{"formula": "Al3SbAs2", "sg": "I-4m2", "xc": "DFT-PBEsol", "remark": "doubtful", "mean electronic relative permittivity": 10.64, "long-wavelength refractive index (mean over directions)": 3.262}
{"formula": "FeCo2NiB2", "sg": "Cm", "xc": "DFT-PBEsol", "density of states within about 0.2 eV of the Fermi level [states/eV per atom]": 1.085, "spin polarisation near the Fermi level [%]": -48.78, "largest spin moment on one atom [μB]": 2.041}
{"formula": "SnCd3Zn3Se7", "sg": "R3m", "xc": "PET-OMAD-S (machine-learned potential)", "volume [Å³/atom]": 26.4}
{"formula": "CdHgZnTe3", "sg": "P3m1", "case": "(0001) plane strained biaxially by -2.4%", "xc": "PET-MAD-S 1.6 (machine-learned potential)", "energy relative to the unstrained cell [meV/atom]": 8.955, "mean in-plane stress, positive in tension [GPa]": -1.876}
{"formula": "ordered W0.5Mo0.5Se2", "sg": "P-3m1", "xc": "GFN1-xTB (tight binding)", "volume [Å³/atom]": 19.3}
{"formula": "Ta2W", "sg": "Fmmm", "xc": "DFT-PBEsol", "density of states within about 0.2 eV of the Fermi level [states/eV per atom]": 0.911, "mean Fermi velocity [10⁵ m/s]": 5.687}
{"formula": "Ge2CO6", "sg": "C2", "xc": "MACE-MPA-0 (machine-learned potential)", "shear modulus (Hill average) [GPa]": 39.50, "Young's modulus (Hill average) [GPa]": 100.6, "Poisson's ratio (Hill average)": 0.274, "longitudinal speed of sound in a polycrystal [km/s]": 5.644, "transverse speed of sound in a polycrystal [km/s]": 3.150, "elastic Debye temperature [K]": 459.4}
{"formula": "L10 AuAg", "sg": "P4/mmm", "case": "ε_[100] = -3%, uniaxial", "xc": "PBE+D3(BJ)", "lowest optical phonon at the zone centre (negative if imaginary) [cm⁻¹]": 94.53}
{"formula": "CdSnO2", "sg": "P4mm", "xc": "HSE06@PBE", "calculated smallest direct gap [eV]": 1.473}
{"formula": "CoNiSnSi", "sg": "P4mm", "xc": "PET-OMat-S (machine-learned potential)", "volume [Å³/atom]": 14.1}
{"formula": "CoPd2Ni3", "sg": "Amm2", "case": "(001) plane strained biaxially by -2.4%", "xc": "vdW-DF-cx", "net magnetic moment [μB/atom]": 0.73}
{"formula": "alpha-quartz SiO2", "sg": "P3221", "case": "-4.5% biaxial strain in the (0001) plane", "xc": "MACE-MPA-0 (machine-learned potential)", "energy relative to the unstrained cell [meV/atom]": 15.50, "mean in-plane stress, positive in tension [GPa]": -4.439}
{"formula": "VWO4", "sg": "Cmmm", "case": "at 5 GPa", "xc": "DFT (LDA)", "net magnetic moment [μB/atom]": 0.00}
{"formula": "ordered Ga0.75Al0.25P0.75As0.25", "sg": "Cm", "case": "ε_[010] = -3%, uniaxial", "xc": "WC", "mean electron effective mass [m_e]": 0.39}
{"formula": "NaMn2InS4", "sg": "I-42m", "xc": "SevenNet-l3i5 (machine-learned potential)", "formation energy [eV/atom]": -0.72}
{"formula": "YScAlN3", "sg": "P3m1", "xc": "PET-OMat-S (machine-learned potential)", "remark": "without LO-TO splitting", "highest zone-center phonon frequency [cm-1]": 649}